| compound | symmetry | case | functional | result |
|---|---|---|---|---|
| Co2 Er2 Sn1 | Cmmm, No. 65 | (0 1 0) surface | RPBE | adsorption energy of H by RPBE -0.62 eV |
| Mg1 N2 Sn1 | R-3m, No. 166 | - | r2SCAN+rVV10 | shear modulus 134 GPa; Young's modulus 323 GPa |
| Cs2 S3 Si1 | C2/m, No. 12 | - | r2SCAN | density 3.20 g/cm³; energy above competing phases -45 meV/atom; cohesive energy 3.82 eV/atom |
| arsenopyrite-type RhSb2 | - | - | r2SCAN+rVV10 | net moment 0.0 μB/atom |